{"compound": "Ra₂BaTiS₅", "space_group": "Fmmm", "method": "r²SCAN+rVV10", "formation enthalpy [eV atom⁻¹]": -2.18}
{"compound": "Ag₂IrO₂(AsO₄)", "space_group": "P-1", "method": "r²SCAN", "density [g/cm3]": 7.25, "cohesive energy (E_coh) [eV atom⁻¹]": 4.03}